Compound	Symmetry	Case	Functional	Result
Au₃Sb₄	P2/m	spin polarization neglected	r²SCAN+rVV10	density 10.20 g/cm³; cohesive energy 3.12 eV/atom; states at Fermi level 0.426 per eV per atom
Tc₂OBr₂Cl₄	C2/m	-	r²SCAN+rVV10	density 4.17 g/cm³; energy above competing phases 80 meV/atom; cohesive energy 3.63 eV/atom
Mg₅P₂Te₂	P4₂/nmc	-	r²SCAN+rVV10	density 3.03 g/cm³; energy above competing phases 50 meV/atom; cohesive energy 3.21 eV/atom
FeInTe2	Fdd2	-	r²SCAN+rVV10	density 5.87 g/cm³; energy above competing phases 187 meV/atom; cohesive energy 3.25 eV/atom
CaY2O4	Fd-3m	-	r2SCAN	density 4.23 g/cm³; energy above competing phases 57 meV/atom; cohesive energy 6.73 eV/atom
Mn₂FeCo	F4̄3m	-	r2SCAN	density 7.39 g/cm³; energy above competing phases 207 meV/atom; cohesive energy 3.93 eV/atom; states at Fermi level 0.87 per eV per atom
ordered Sc₀.₅Ga₀.₅N	P3m1	-	r2SCAN	density 5.20 g/cm³; energy above competing phases 34 meV/atom; cohesive energy 5.49 eV/atom; states at Fermi level 0.06 per eV per atom
Mn2Co4GeAs	P4/mmm	-	r2SCAN	density 8.82 g/cm³; energy above competing phases 18 meV/atom; cohesive energy 4.26 eV/atom; states at Fermi level 0.24 per eV per atom
La₃Ag₃Al₂	P6̄2m	-	r2SCAN	density 6.46 g/cm³; energy above competing phases 107 meV/atom; cohesive energy 3.74 eV/atom; states at Fermi level 0.74 per eV per atom
YFeGeSi	Cmcm	-	r2SCAN	density 5.82 g/cm³; energy above competing phases 107 meV/atom; cohesive energy 4.86 eV/atom; states at Fermi level 0.21 per eV per atom
BOF	Pnma	-	r2SCAN	density 2.29 g/cm³; energy above competing phases 10 meV/atom; cohesive energy 6.05 eV/atom
LiAl(SeO4)2	C2	-	r2SCAN	density 2.78 g/cm³; energy above competing phases 53 meV/atom; cohesive energy 4.16 eV/atom
Nb₄MnFeGe	P2/m	-	r2SCAN	density 8.38 g/cm³; energy above competing phases 36 meV/atom; cohesive energy 5.56 eV/atom; states at Fermi level 0.60 per eV per atom
Sr₃AuPO₂	Pmma	-	r2SCAN	density 5.86 g/cm³; energy above competing phases 192 meV/atom; cohesive energy 4.51 eV/atom
BaMoAgP₃	Pm	-	r2SCAN	density 5.46 g/cm³; energy above competing phases 75 meV/atom; cohesive energy 4.11 eV/atom; states at Fermi level 0.22 per eV per atom
Ba₃GaTiN₄	P1̄	-	r2SCAN	density 5.79 g/cm³; energy above competing phases 104 meV/atom; cohesive energy 4.62 eV/atom
BaZnTi₂N₄	R3	-	r2SCAN	density 4.40 g/cm³; energy above competing phases 69 meV/atom; cohesive energy 5.23 eV/atom
LaMoGa	P4/nmm	-	r2SCAN	density 7.46 g/cm³; energy above competing phases 214 meV/atom; cohesive energy 4.38 eV/atom; states at Fermi level 0.44 per eV per atom
CoTi₂Te₅	P3m1	-	r²SCAN+rVV10	density 6.39 g/cm³; energy above competing phases 36 meV/atom; cohesive energy 4.04 eV/atom; states at Fermi level 0.47 per eV per atom
Ni₃TiO₅	P3	-	r²SCAN+U	density 5.70 g/cm³; energy above competing phases 72 meV/atom
CuMgNiCoSe₄	Cmm2	-	r²SCAN+rVV10	density 5.55 g/cm³; energy above competing phases 150 meV/atom; cohesive energy 3.80 eV/atom; states at Fermi level 0.49 per eV per atom
Mg₂TiNbO₅N	P1	-	r2SCAN	density 4.39 g/cm³; energy above competing phases 80 meV/atom; cohesive energy 6.09 eV/atom
CuMnVO₄	Pnma	-	r²SCAN+U+rVV10	density 4.67 g/cm³; energy above competing phases 92 meV/atom
Ba₃Sn₃Bi₄	Cm	-	r2SCAN	density 7.32 g/cm³; energy above competing phases 72 meV/atom; cohesive energy 3.12 eV/atom; states at Fermi level 0.35 per eV per atom
SrPtAs₂O₅	Pnma	-	r2SCAN	density 5.65 g/cm³; energy above competing phases 56 meV/atom; cohesive energy 4.75 eV/atom
VSn	P1̄	-	r2SCAN	density 7.48 g/cm³; cohesive energy 4.01 eV/atom; states at Fermi level 0.545 per eV per atom
Hg₄SiO₄	C2/c	-	r²SCAN+rVV10	density 9.70 g/cm³; energy above competing phases 25 meV/atom; cohesive energy 3.35 eV/atom
Mn2ZnSn	Cmcm	-	r²SCAN+rVV10	density 7.47 g/cm³; energy above competing phases 54 meV/atom; cohesive energy 3.06 eV/atom; states at Fermi level 0.51 per eV per atom
Cu(C₁₀H₁₀N₄)(NO₃)₂	P1̄	-	r²SCAN+rVV10	density 1.80 g/cm³; energy above competing phases 442 meV/atom; cohesive energy 4.71 eV/atom
Fe3Rh7O15	P63/mcm	-	r²SCAN+U	density 6.73 g/cm³; energy above competing phases 118 meV/atom
SrY2BeO5	Pnma	no spin	r2SCAN	density 5.33 g/cm³; cohesive energy 6.45 eV/atom
La₃Nb₂Ge₂	Pmmm	-	r2SCAN	density 5.92 g/cm³; energy above competing phases 327 meV/atom; cohesive energy 4.96 eV/atom; states at Fermi level 0.73 per eV per atom